Simulation summary

4H-silicon carbide in P63mc, point defect N_i, μ_tot(q = 0) = 1 μB, μ_tot(q = -1) = 0 μB, q = -1 in a metastable atomic configuration | r2SCAN meta-GGA (remark: such barriers missed their lab check, and real ones can be far lower) | classical e⁻ capture barrier (CCD curve crossing, q_initial = 0): 0.01 eV | Marcus activation energy for electron capture by the defect in charge state 0: 0.02 eV | Marcus activation energy for hole capture by the defect in charge state -1: 0.41 eV
zincblende Ge0.5Si0.5 in F-43m, point defect Zr_Si, atoms exchanged with reservoirs of the pure elements | HSE06 hybrid DFT (remark: a hybrid suits this metal reservoir poorly; not checked against measurements) | defect formation enthalpy with the Fermi energy at midgap: 1.99 eV | thermodynamically stable charge state at EF = E_VBM + Eg/2: 0.00 e | formation energy (charge 0, Fermi level at VBM): 1.99 eV
silicon (Si), Mn_i-B_Si, charge +1, spin 5/2, about C3v symmetry, nucleus: Si with 1 B at 2.18 Å, 3 Si at 2.37 to 2.48 Å and 1 Mn at 2.60 Å, 2.6 Å from the atom with the most spin, mean of 3 alike | r2SCAN on HSE06 geometries | integrated spin magnetization in the atom's Voronoi volume: 0.053 electrons
non-crystalline Al2O3, reaction Al-O + NH3 → Al-NH2 + H-O of one molecule with one Al-O bond, for one 1.75 Å Al–O bond selected for low product energy, attacked Al coordinated by 4 O, leaving O by 2 Al, Al–O–Al angle 141° | PBE0-D3(BJ) on r2SCAN+rVV10 geometries (remark: the same calculation in r2SCAN+rVV10 missed its lab check on reaction energies; a learned potential made the glass; other bonds change too; the search is unsure in glasses with a metal; the molecule splits at another bond first; the attacked bond doesn't fully break) | product-state energy with the free molecule plus empty glass as the zero of energy (negative = more stable): -0.45 eV
Mo(CH3NCH2)(N(CH3)2)3 adsorbed on Si-terminated hexagonal MoSi2(10-11) | rev-vdW-DF2 (remark: some starts fell apart, so it may be short-lived) | net adsorbate charge (Bader partitioning of the electron density): -1.36 e | adsorption-induced work function change at a coverage of one adsorbate per 1.78 nm²: -1.43 eV | wavenumber of the stiffest harmonic adsorbate mode: 3057 1/cm
OH-covered wurtzite CoO(0001) (5.7 bridging OH/nm²) as a model for the native oxide on Co, tricarbonyl(trimethylenemethane)ruthenium adsorbed on a full inhibitor layer of acetic acid (bound by AcOH + OH* → C2H3O2* + H2O; 5.7 per nm²), less one molecule per cell,, surface cell area 1.40 nm², p = 10 Pa | transition-state theory on rev-vdW-DF2//r2SCAN+rVV10 (remark: not checked against measurements; this method nearly closes the oxide's gap; with estimated vibrations) | base-10 logarithm of the equilibrium fractional coverage of the intact adsorbate at 250 °C, without reactions: -9.0
Li3Zn2Sn4 in P63/mmc, DFT-r2SCAN optimised crystal structure | r2SCAN meta-GGA | ρ₀λ product along a (constant mean free path approximation): 27.2 ×10⁻¹⁶ Ω m² | resistivity–mean free path product for transport along c, constant-λ approximation: 50.3 ×10⁻¹⁶ Ω m² | resistivity-mean free path product ρλ in the constant-λ approximation (from the orientationally averaged conductivity): 32.1 ×10⁻¹⁶ Ω m²
zinc(II) selenide (ZnSe), point defect Ti_i, atoms exchanged with reservoirs of the pure elements | rev-vdW-DF2 with HSE06 band edges (remark: a lower state may be missing; not checked against measurements) | defect formation enthalpy with the Fermi energy at midgap: 1.41 eV | thermodynamically stable charge state at EF = E_VBM + Eg/2: 2 e
bare Ru(0001), reaction RuO4 → RuO3* + O* at a full inhibitor layer of trichloro(propyl)silane (bound by Si(nPr)Cl3 → SiC3H7Cl* + 2 Cl*; 1.3 per nm²), less one molecule per cell,, 1.57 nm² cell | optB88-vdW//r2SCAN+rVV10 (remark: not checked against measurements; its electronic state is in doubt) | energy change of reaction from isolated reactants to adsorbed products: -4.80 eV
amorphous In-Ga-Zn-O (In:Ga:Zn = 5:1:3), O atom (bonded to 3 In and 1 Zn at 1.93 to 2.22 Å), quenched structure 2, no defects | r2SCAN with semicore states (remark: such values missed their lab check; a learned potential made the glass) | C_Q (e²qQ/h) of ¹⁷O: 1.20 MHz
clean (110) surface of tungsten, Cl atom (bonded to B, and to W of the surface; one of 3 alike) of intact adsorbed BCl3, surface concentration Γ = 0.88 nm⁻² | PBEsol ΔSCF on r2SCAN+rVV10 geometries (remark: its lab check passed, but had no case like this; at best metastable, as a reacted form is lower) | binding energy of the Cl 2p3/2 photoemission line (zero at the Fermi level, calibrated using one measured line): 199.74 eV
a-In-Zn-O (cation ratio In:Zn = 1:1), Zn atom (bonded to 4 O; 2.55 Å from the defect) at interstitial H (charge -1; as H on metal; nearest metals Zn at 1.7 Å, In at 1.9 Å, Zn at 2.5 Å, Zn at 3.2 Å and In at 3.3 Å) | HSE06 on r2SCAN geometries (remark: such values missed their lab check; a learned potential made the glass; usually not the lowest form at this charge) | ⁶⁷Zn NQCC (C_Q): -17.9 MHz
zircon-type hafnium orthosilicate, point defect B_Si, charge 0, spin 1/2, about Cs symmetry, nucleus: O with 1 B at 1.45 Å and 2 Hf at 2.14 to 2.22 Å, 2.5 Å from the atom with the most spin, mean of 2 alike | HSE06 hybrid DFT | ¹⁷O isotropic hyperfine coupling constant: -3.96 MHz | oxygen-17 anisotropic hyperfine constant b, defined by A∥ = a + 2b: -7.87 MHz | e²qQ/h for ¹⁷O: -4.01 MHz | ηQ: 0.51 | integrated spin magnetization in the atom's Voronoi volume: 0.043 electrons | PAW-sphere s spin population of the atom: 0.001 electrons
GaN(0001) with a mixed termination of 75% Ga–NH2 and 25% Ga–NH3, after F replaces 8.6 × 10¹⁴ NH2 per cm², reaction NH2(surface) + HF(g) → F(surface) + NH3(g), A = 1.05 nm² per surface cell | rev-vdW-DF2//r2SCAN+rVV10 (remark: not checked against measurements; the polar slab has an unscreened field) | average reaction energy from zero to this coverage: -0.79 eV | mean energy change of the reaction on going from 5.7 nm⁻² to this coverage: -0.44 eV
elementary step MoCl4* + Al* → MoCl3* + AlCl* on Mo(110) | r2SCAN+rVV10//rev-vdW-DF2 (remark: the same calculation in rev-vdW-DF2 missed its lab check; the saddle is only one stage's, and another may be higher; DFT didn't follow the whole path) | activation energy relative to the separately adsorbed reactants: 0.68 eV
gas-phase dissociative ionization e⁻ + GeF4(NMe3) → GeF4⁺ + NMe3 + 2 e⁻ | PBE0-D3(BJ)//ωB97X-D3(BJ) (remark: not checked against measurements) | reaction threshold energy from thermochemistry at 0 K: 15.45 eV
α-quartz silicon dioxide in P3221, point defect C_O, -1 charge state, S = 1/2, symmetry close to C1 | PBEsol on HSE06 geometries | total spin population on the C atoms: 0.77 electrons | total spin population on the O atoms: 0.14 electrons | total spin population on the Si atoms: 0.09 electrons
a-In-Zn-O (cation ratio In:Zn = 2:1), O atom (neighbours Zn at 1.97 Å (which has 4 O), In at 2.20 Å (5 O), In at 2.27 Å (7 O), In at 2.37 Å (6 O); 2.76 Å from the defect) at an O vacancy (charge +2; the missing O was bonded to 3 In; nearest metals In at 2.1 Å, In at 2.6 Å, In at 3.4 Å, In at 3.5 Å and In at 3.5 Å) | LAK on r2SCAN geometries (remark: such values missed their lab check; a learned potential made the glass) | C_Q (e²qQ/h) of ¹⁷O: -2.78 MHz | asymmetry parameter η of the electric field gradient tensor: 0.24
amorphous In-Ga-Zn oxide (In:Ga:Zn = 2:1:3), O atom (bonded to 1 In, 1 Ga and 1 Zn; 3.20 Å from the defect) at interstitial H (charge +1; as a hydroxyl; nearest metals Zn at 2.3 Å, Zn at 2.4 Å, Ga at 2.5 Å, In at 2.9 Å and In at 2.9 Å) | r2SCAN meta-GGA (remark: such values missed their lab check; a learned potential made the glass) | C_Q (e²qQ/h) of ¹⁷O: 5.69 MHz | asymmetry parameter η of the electric field gradient tensor: 0.14
hafnium-doped rocksalt GaN, dopant site fraction 6.25%, compensating cation-vacancy site fraction 2.08%, unstressed, disorder represented by a single Ga44Hf3N48 quasirandom cell | r2SCAN meta-GGA (remark: not checked against measurements) | a lattice parameter: 4.248 Å
TaN in P-6m2, WC-type structure, in tension along [0001], other stresses relaxed | r2SCAN meta-GGA (remark: past the first instability in r2SCAN) | strain energy at 32.5% tensile strain: 1728.3 meV/atom | strain energy at 35% tensile strain: 1923.3 meV/atom | strain energy at 37.5% tensile strain: 2114.1 meV/atom
amorphous In-Ga oxide (In:Ga = 2:1), In atom (bonded to 5 O and 1 H; to 5 O without the defect; 2.43 Å from the defect) at interstitial H (charge -1; as H on metal; nearest metals In at 1.9 Å, In at 2.0 Å, In at 2.4 Å, Ga at 2.7 Å and Ga at 3.2 Å) | r2SCAN meta-GGA (remark: such values missed their lab check, which had only other elements; a learned potential made the glass; usually not the lowest form at this charge) | QCC C_Q for In-115: 263 MHz | asymmetry parameter η of the electric field gradient tensor: 0.62
the gas-phase dissociative electron attachment e⁻ + TaF → Ta + F⁻ | ωB97M-V//ωB97X-D3(BJ) (remark: not checked against measurements; includes a large, rough spin-orbit shift; an atom's spin-orbit lowering may be too small) | reaction threshold energy from thermochemistry at 0 K: 2.58 eV
SiH3-covered Si-terminated IrSi(011) (cell axes b < a < c), lateral cell area: 1.57 nm² | rev-vdW-DF2 | work function at a coverage of 7.6 per nm²: 4.67 eV | Bader net charge per adsorbed species (mean) at 7.6/nm²: 0.24 e | work function at a coverage of 8.9 per nm²: 4.78 eV | Bader net charge per adsorbed species (mean) at 8.9/nm²: 0.27 e | work function at a coverage of 10.2 per nm²: 4.60 eV | Bader net charge per adsorbed species (mean) at 10.2/nm²: 0.25 e
amorphous In-Ga-Zn-O (In:Ga:Zn = 1:3:6), hydroxyl's O at interstitial H (charge +1) | r2SCAN meta-GGA (remark: such values missed their lab check; a learned potential made the glass; some sites aren't minima in HSE06; some sites include a lasting rearrangement of the glass) | unsigned ¹⁷O QCC (C_Q), avg. of 15 sites: 5.42 MHz | minimum absolute nuclear quadrupole coupling constant C_Q of oxygen-17 among 15 sites: 2.62 MHz | maximum magnitude of the ¹⁷O quadrupolar coupling constant C_Q over 15 sites: 7.36 MHz | standard deviation (1σ) of the magnitude of the ¹⁷O quadrupolar coupling constant C_Q over 15 sites: 1.48 MHz | average absolute ¹⁷O quadrupole coupling constant C_Q for the 3 sites where O is bonded to 1 Ga and 1 Zn: 6.51 MHz | average absolute ¹⁷O quadrupole coupling constant C_Q for the 3 sites where O is bonded to 1 In and 2 Zn: 4.50 MHz
the reaction CH3NH2* → CH3NH* + H* on Si-terminated tetragonal WSi2(112) | RPBE//rev-vdW-DF2 (remark: not checked against measurements) | energy change of the surface reaction, each species adsorbed on its own: -0.58 eV
(100) face of Cu2O with 5.6 bridging OH groups per square nanometer, as a model of natively oxidized copper, against amorphous SiO2 with 4.1 OH groups per square nanometer, initial uptake of dicarbonyl(methylcyclopentadienyl)(nitrosyl)molybdenum with no inhibitor, precursor partial pressure 10 Pa | transition-state theory on HSE06-D3(BJ)//r2SCAN+rVV10 (no better than guessing on published processes) (remark: r2SCAN+rVV10 missed its lab check on sticking probabilities; first steps on ideal surfaces, not a film's selectivity; one patch of a glass that a learned potential made; the slab has a lower form; this approach missed its lab check on selectivity) | base-10 logarithm of the oxidized-Cu-to-SiO2 uptake rate ratio at 150 °C: 2.8 | base-10 logarithm of the oxidized-Cu-to-SiO2 uptake rate ratio at 250 °C: 2.2 | base-10 logarithm of the oxidized-Cu-to-SiO2 uptake rate ratio at 350 °C: 1.7
perovskite-phase BaTiO3 with Ga occupying 1 of the Ti sites and F occupying 1 of the O sites in 8 formula units, most stable configuration found, cell and ions fully relaxed, Cm symmetry | r2SCAN+rVV10 (remark: not checked against measurements) | maximum deviation of oxygen from its ideal crystallographic position: 0.06 Å | maximum deviation of fluorine from its ideal crystallographic position: 0.04 Å
polar dissociation of an isolated HfO(OH) molecule to Hf(OH)⁺ and O⁻ by electron impact | ωB97M-V//ωB97X-D3(BJ) (remark: not checked against measurements; spin-contaminated) | reaction threshold energy from thermochemistry at 0 K: 12.11 eV
wurtzite AlN with substitutional Mg (2.08% of cations) and substitutional O (2.08% of anions), unstressed single-domain crystal, disorder represented by a single Al47MgN47O quasirandom cell | r2SCAN+rVV10 | piezoelectric tensor component e33 at fixed internal coordinates: -0.42 C m⁻² | relaxed-ion minus clamped-ion piezoelectric constant e33: 1.95 C m⁻² | clamped-ion elastic stiffness constant c33: 467 GPa
rutile-type TiO2(110) slab with 7.8 HF per nm² adsorbed on its originally bare surface, removal of one surface atom as TiF4(g), A = 1.15 nm² per surface cell | HSE06//r2SCAN+rVV10 (remark: not checked against measurements; a rebuilt layer, which a real surface needn't reach; an upper bound; sensitive to the slab's thickness) | removal energy at the easiest site found, with any ligands taken from the surface: 1.16 eV
palladium (Pd) in Fm-3m, stretched along [110], otherwise unconstrained | r2SCAN meta-GGA (remark: this method missed its lab check; a lower, probably false magnetic state was set aside; run without spin, though a magnetic state lies lower at the highest stress) | ideal tensile strength (ITS, first local maximum in true stress): 3.80 GPa | theoretical strength as a fraction of the modulus of elasticity E: 0.032